{"compound": "AgInI4", "space_group": "I-4", "system": "P = 3 GPa", "method": "DFT (PBEsol)", "remark": "without LO-TO splitting", "maximum zone-center phonon frequency (no LO-TO splitting) [cm-1]": 186}
{"compound": "TiGe2O6", "space_group": "P-31m", "system": "on the lattice of TiSn2O6", "method": "r2SCANh", "computed band gap [eV]": 2.47}